First-principles data

Compound & Case & Method & Remark & Defect-induced ΔEB(O 1s) (initial state, averaged over 2 atoms 2.7 Å from the defect center) [eV] & Change in initial-state Si 2p binding energy caused by the defect at one atom 3.4 Å from its centre [eV] & Change in initial-state O 1s binding energy caused by the defect at one atom 3.5 Å from its centre [eV] & Change in initial-state O 1s binding energy caused by the defect at one atom 3.6 Å from its centre [eV] & Defect-induced initial-state Si 2p binding-energy shift for one atom 3.7 Å from the defect center (lower-valued of 2 site types at that distance) [eV] & Change in Si 2p binding energy on introducing the defect (initial-state model, 2-atom average for the higher-valued of 2 kinds of site 3.7 Å from the defect centre) [eV] \\
\hline
SiO₂ on (001)-oriented Si & O dangling bond (backed by one Si) (charge -1; 4.0 Å into the amorphous SiO2 from the interface; nearest its centre are O at 0.0 Å, Si at 1.6 Å and Si at 1.8 Å) in a stack & PBEsol on HSE06 geometries & atoms' shifts narrowly missed their lab check; one small model of the interface & -0.68 & -0.67 & -0.49 & -2.09 & -0.96 & -0.86 \\